Computed values

CsAu2PSe4 (space group No. 23), at 1.5 GPa by r2SCAN meta-GGA (remark: without LO-TO splitting) => highest zone-center phonon 428 cm⁻¹
V2NP (space group No. 194) by r2SCAN meta-GGA => formation energy -0.99 eV per atom
Te4Sb3AsBr4 (space group No. 8) by rVV10 => formation energy -0.45 eV per atom
Ti2MoS5Se (space group Cm), on the lattice of W2MoS5Se by rVV10 => lowest optical phonon at the zone centre (negative if imaginary) 71.22 cm⁻¹
ordered Ge0.25Si0.75 (space group No. 10), -1% biaxial strain parallel to (010) by GFN1-xTB (tight binding) => energy relative to the unstrained cell 2.292 meV/atom, mean in-plane stress, positive in tension -1.636 GPa
TiRu2RhAl2 (space group No. 65) by r2SCAN meta-GGA => electron-phonon coupling constant λ 0.151, electrons' mean free path at 300 K 22.22 nm
CH5NO2 (space group No. 7), at 2 GPa by HSE06+D3(BJ) => lowest optical phonon at the zone centre (negative if imaginary) 58.03 cm⁻¹
Cu2CdSiSe2Te2 (space group Fmm2) by r2SCAN meta-GGA => lowest optical phonon at the zone centre (negative if imaginary) 43.43 cm⁻¹, mean lattice thermal conductivity at 300 K 3.286 W/(m K), mean lattice thermal conductivity at 300 K with a single isotope of each element 3.322 W/(m K)